Calculations on Au4ZnCdO8 (F-43m, No. 216) with r²SCAN yield a calculated density of 9.512 g/cm^3, a mean NN distance of 2.130 Å, a cell length a of 9.141 Å and an average Au-site bond length (6 nearest neighbors) of 2.197 Å.
With r²SCAN, we obtain for BaSrPt2Zn3 (Cm, No. 8) a calculated density of 8.521 g/cm^3, a mean NN distance of 2.749 Å, a cell length a of 11.26 Å, a cell parameter along the b axis of 4.152 Å, a cell length c of 7.667 Å and a conventional unit cell angle β of 118.1 °.
Calculations on C10H10Br6IN2P (C2/m, No. 12) with r²SCAN+D3(BJ) yield a calculated density of 2.755 g/cm^3, a mean NN distance of 1.438 Å, a cell length a of 13.79 Å, a cell parameter along the b axis of 7.049 Å, a cell length c of 9.931 Å and a conventional unit cell angle β of 96.67 °.
With r²SCAN+D3(BJ), we obtain for TaNbS4 (P1) a calculated density of 5.729 g/cm^3, a mean NN distance of 2.452 Å, a cell length a of 7.192 Å, a cell parameter along the b axis of 8.799 Å and a cell length c of 8.807 Å.
With PBEsol, we obtain for Pb2ZrO6 (P-3m1, No. 164) a calculated density of 9.196 g/cm^3, a mean NN distance of 2.233 Å, a cell length a of 3.588 Å, a cell length c of 9.742 Å and an average Pb-site bond length (8 nearest neighbors) of 2.309 Å.
With r²SCAN, we obtain for Cd2Zn2Hg2S3Se3 (P1, No. 1) (P1 order with 75% unlike pairs) a calculated density of 6.001 g/cm^3, a mean NN distance of 2.452 Å, a cell length a of 8.289 Å, a cell parameter along the b axis of 8.339 Å and a cell length c of 9.210 Å.
With r²SCAN, we obtain for Co3Ru2Si5 (C2/m, No. 12) a calculated density of 7.490 g/cm^3, a mean NN distance of 2.296 Å, a cell length a of 11.70 Å, a cell parameter along the b axis of 4.187 Å, a cell length c of 4.869 Å and a conventional unit cell angle β of 105.1 °.
With HSE06, we obtain for Nb2Ir2GaBi (I-42d, No. 122) a calculated density of 12.18 g/cm^3, a mean NN distance of 2.596 Å, a cell length a of 6.145 Å, a cell length c of 12.26 Å and an average Ir-site bond length (8 nearest neighbors) of 2.659 Å.
Calculations on Mg2Cu2Ga3 (C2/m, No. 12) with r²SCAN yield a calculated density of 5.693 g/cm^3, a mean NN distance of 2.510 Å, a cell length a of 9.440 Å, a cell parameter along the b axis of 4.031 Å, a cell length c of 6.566 Å and a conventional unit cell angle β of 116.0 °.
Calculations on Pt3Fe4 (I4/mmm, No. 139) with PBEsol yield a calculated density of 14.64 g/cm^3, a mean NN distance of 2.503 Å, a cell length a of 2.842 Å, a cell length c of 22.71 Å and an average Pt-site bond length (8 nearest neighbors) of 2.679 Å.
Calculations on As3SeS2Cl3 (P1) (P1 order with 33% unlike pairs) with rVV10 yield a calculated density of 3.572 g/cm^3, a mean NN distance of 2.402 Å, a cell length a of 6.648 Å, a cell parameter along the b axis of 6.690 Å and a cell length c of 11.86 Å.
With PBEsol, we obtain for NiAg2CuSn2 (Immm) a calculated density of 9.160 g/cm^3, a mean NN distance of 2.647 Å, a cell length a of 3.956 Å, a cell parameter along the b axis of 4.180 Å, a cell length c of 12.62 Å and an average Ag-site bond length (9 nearest neighbors) of 2.776 Å.
With r²SCAN, we obtain for Sr2SiTeSe3 (P2_1/m, No. 11) a calculated density of 4.550 g/cm^3, a mean NN distance of 2.557 Å, a cell length a of 7.042 Å, a cell parameter along the b axis of 7.054 Å, a cell length c of 8.722 Å and a conventional unit cell angle β of 106.9 °.
With r²SCAN, we obtain for Pb3Hg2Se5 (R-3m, No. 166) a calculated density of 8.717 g/cm^3, a mean NN distance of 2.985 Å, a cell length a of 4.255 Å, a cell length c of 51.66 Å and an average Hg-site bond length (6 nearest neighbors) of 2.920 Å.
Calculations on AgAuBi8 (C222) with r²SCAN yield a calculated density of 10.86 g/cm^3, a mean NN distance of 2.954 Å, a cell length a of 6.673 Å, a cell parameter along the b axis of 13.29 Å, a cell length c of 6.813 Å and an average Bi-site bond length (4 nearest neighbors) of 3.159 Å.
Calculations on Fe7RhNi2 (P3m1) with PBEsol (remark: doubtful) yield a calculated density of 9.555 g/cm^3, a mean NN distance of 2.410 Å, a cell length a of 2.489 Å, a cell length c of 19.79 Å and an average Fe-site bond length (12 nearest neighbors) of 2.457 Å.
With r²SCAN, we obtain for Al7As5Sb2 (R3m) a calculated density of 3.877 g/cm^3, a mean NN distance of 2.492 Å, a cell length a of 4.115 Å, a cell length c of 70.71 Å and an average Al-site bond length (4 nearest neighbors) of 2.523 Å.
With r²SCAN, we obtain for ZrTaCoSi2 (I-4m2, No. 119) a calculated density of 8.106 g/cm^3, a mean NN distance of 2.499 Å, a cell length a of 3.802 Å, a cell length c of 10.97 Å and an average Ta-site bond length (8 nearest neighbors) of 2.584 Å.
With r²SCAN, we obtain for Hg4Sn4S2Te5Se (P2/m, No. 10) a calculated density of 7.766 g/cm^3, a mean NN distance of 2.965 Å, a cell length a of 7.390 Å, a cell parameter along the b axis of 4.284 Å, a cell length c of 14.14 Å and a conventional unit cell angle β of 100.5 °.
With r²SCAN, we obtain for TaZnTl2 (P4/mmm, No. 123) a calculated density of 13.55 g/cm^3, a mean NN distance of 3.015 Å, a cell length a of 4.427 Å, a cell length c of 4.095 Å and an average Tl-site bond length (12 nearest neighbors) of 3.054 Å.
Calculations on MgSnSSe (P6_3mc, No. 186) with r²SCAN+rVV10 yield a calculated density of 3.983 g/cm^3, a mean NN distance of 2.555 Å, a cell length a of 4.058 Å, a cell length c of 14.85 Å and an average Mg-site bond length (3 nearest neighbors) of 2.517 Å.
Calculations on In5BN5Sb (Cm) with r²SCAN yield a calculated density of 6.678 g/cm^3, a mean NN distance of 1.969 Å, a cell length a of 21.43 Å, a cell parameter along the b axis of 3.353 Å, a cell length c of 5.414 Å and a conventional unit cell angle β of 96.85 °.
Calculations on Mg3Zn5S6Te2 (P3m1, No. 156) with r²SCAN yield a calculated density of 3.831 g/cm^3, a mean NN distance of 2.402 Å, a cell length a of 4.022 Å, a cell length c of 26.21 Å and an average Mg-site bond length (4 nearest neighbors) of 2.480 Å.
With PBEsol, we obtain for ScSF (P6_3/mmc, No. 194) a calculated density of 3.751 g/cm^3, a mean NN distance of 2.342 Å, a cell length a of 3.664 Å, a cell length c of 7.313 Å and an average Sc-site bond length (3 nearest neighbors) of 2.115 Å.